r²SCAN+rVV10//rev-vdW-DF2 predicts that CCHCHCHC on Al/Cu-terminated θ-CuAl2(101) (remark: the same calculation in rev-vdW-DF2 missed its lab check) has a formation energy w.r.t. CH4(g) + H2(g) of 7.66 eV. HISS gives Ga vacancy (V_Ga) near the heterojunction of pseudomorphic Al0.5Ga0.5N with GaN(0001) (3.5 Å into the Al0.5Ga0.5N from interface 2, the N face, (000-1), of GaN against Al0.5Ga0.5N, at a site bonded to 4 N, Fermi level at the VBM of GaN, against α-Ga) (remark: one site in one model; a broken-symmetry spin state; a hybrid's energy for a metal is a doubtful reference; not checked against measurements) a defect formation energy E_f for q = +1 of 6.85 eV. RPBE//rev-vdW-DF2 predicts that C adatom on Ir(111) already carrying 9.7 O atoms/nm² (periodic surface cell of 1.03 square nanometres) (remark: the same calculation in rev-vdW-DF2 missed its lab check on clean surfaces; the layer rearranges into a higher form than its reference, and a lower one may exist; the search may have missed a lower arrangement of the layer) has a formation energy w.r.t. CH4(g) + H2(g) of 3.48 eV and a coverage-induced change in adsorption energy from the clean surface (positive if weaker) of 1.74 eV. r²SCAN+rVV10//rev-vdW-DF2 gives atomic H adsorbed on Al-terminated RuAl(100) precovered with 3.1 (Cp) per nm² (periodic surface cell of 1.61 square nanometres) (remark: the same calculation in rev-vdW-DF2 missed its lab check on clean surfaces) a formation energy w.r.t. H2 gas of -0.24 eV.